According to r2SCAN+rVV10, rock salt Al0.67Sc0.33N with Zn on 8.33% of the cation sites and Ti on 8.33% of the cation sites (stress-free, one quasi-random Al24Sc16Ti4Zn4N48 cell) has a volume per cation site of 19.19 Å^3.